According to r²SCAN ΔSCF on r²SCAN+rVV10 geometries, a surface Ga atom (bonded to 3 As; 0.8 Å below the surface's top heavy atom; one of 3 alike) of pristine In0.5Ga0.5As (110) facet (remark: its lab check passed, but had no case like this; the alloy is an ordered stand-in) has a XPS chemical shift of Ga 2p3/2 from the substrate component of 0.20 eV, a ΔBE_initial(Ga 2p3/2) vs. substrate peak of 0.12 eV and a final-state contribution to the Ga 2p3/2 core-level shift relative to the substrate peak of 0.08 eV.
According to HSE06 ΔSCF on r²SCAN+rVV10 geometries, a surface Ga atom (bonded to 3 N, and to O of the adsorbate; level with the adsorbate-free surface's top heavy atom) beside reacted acetic acid (split into C2H3O2 (on Ga) and H (on N)) on bare GaN(10-10) (coverage 1.01 per nm²) (remark: its lab check passed, but had no case like this; other products may be lower) has a XPS chemical shift of Ga 2p3/2 from the substrate component of 0.33 eV.
At the r²SCAN ΔSCF on r²SCAN+rVV10 geometries level, a surface Ga atom (bonded to 4 O, and to N of the adsorbate; 2.6 Å below the adsorbate-free surface's top heavy atom) beside intact adsorbed N2H4 on am-InGaZnO4 with a surface OH concentration of 6.9 per nm² (surface coverage 0.86 nm⁻²) (remark: its lab check passed, but had no case like this; one small patch, and a learned potential made the glass; the surface is metastable, as it has a lower form) shows a XPS chemical shift of Ga 2p3/2 from the substrate component of 0.27 eV, a ΔBE_initial(Ga 2p3/2) vs. substrate peak of -0.04 eV and a final-state contribution to the Ga 2p3/2 core-level shift relative to the substrate peak of 0.31 eV.
At the r²SCAN ΔSCF on r²SCAN+rVV10 geometries level, a surface Ga atom (bonded to 3 O, and to O of the adsorbate; 0.1 Å above the adsorbate-free surface's top heavy atom) beside reacted acetylacetone (enol) (split into C5H7O2 (on Ga) and H (on O)) on bare β-Ga2O3 (010) surface (surface coverage 0.73 nm⁻²) (remark: its lab check passed, but had no case like this; the surface is metastable, as it has a lower form; other products may be lower) shows a XPS chemical shift of Ga 2p3/2 from the substrate component of 0.71 eV, a ΔBE_initial(Ga 2p3/2) vs. substrate peak of 0.57 eV and a final-state contribution to the Ga 2p3/2 core-level shift relative to the substrate peak of 0.14 eV.